First-principles data

Crystal & Space group & Method & Remark & Energy of mixing from CrIr3 and CrRu3 in the Pm-3m structure [meV/atom] \\
\hline
Cr$_2$RuIr$_5$ & I4/mmm & DFT-PBEsol & doubtful: the cell and its end members may not have kept one structure & -18.27 \\
Cr$_2$Ru$_5$Ir & I4/mmm & WC & not the ground state; doubtful: it includes the strain energy of another functional's geometry & -17.09 \\